- BaCaNb$_2$O$_6$ (Amm2), neutral oxygen self-interstitial (O$_\text{i}$), 30-atom cell, from the pure elements: GGA-PBE formation energy -1.95 eV
- wurtzite AlN (P63mc), neutral N vacancy, 48-atom cell: r²SCAN net spin moment of the cell 1 μB, largest spin moment on one atom 0.049 μB
- zinc-blende SnC (F-43m), (110) surface, 5.4 Å film, hydrogen-capped: HSE06@PBE electron affinity 2.11 eV
- Bi3SbS6, neutral Bi vacancy (site 3 of 3) in a sheet, 30-atom cell: r²SCAN+D4 (remark: doubtful) ionization potential 5.66 eV
- Pb$_2$SeTe(11-20) surface (R-3m), 6.7 Å film: GGA-PBEsol surface energy 0.54 J/m2
- ZrSi$_2$(001) surface (Cmcm), 9.1 Å film: r²SCAN+rVV10 (remark: doubtful: it includes the strain energy of another functional's geometry) surface energy 1.78 J/m2
- Pb$_2$ZrTiO$_6$ (I4mm), substitutional nitrogen on the oxygen site (N$_\text{O}$) (site 1 of 3), 16.7% N: GGA-PBEsol net spin moment of the cell 0.981 μB
- NaLuS$_2$ (R-3m), substitutional nitrogen on the sulfur site (N$_\text{S}$), 1 in 14: r²SCAN lattice constant a 3.846 Å, lattice constant c 19.79 Å, mean distance from the doped site to its 6 nearest neighbours 2.687 Å, change in volume per atom -2.148 %
- W$_3$VS$_4$Se$_4$ (P-6m2): LDA (remark: doubtful) formation energy -0.83 eV/atom
- In$_3$Ga$_2$AsSb$_4$(11-20) surface (R3m), 6.8 Å film: GGA-PBE surface energy 0.40 J/m2
- AgBiMo2O8 (I-4): PBE+U electron effective mass 1.57 m_e
- Cd$_3$SSe$_2$ (Cm): GGA-PBEsol mean distance from S to its 4 nearest neighbours 2.545 Å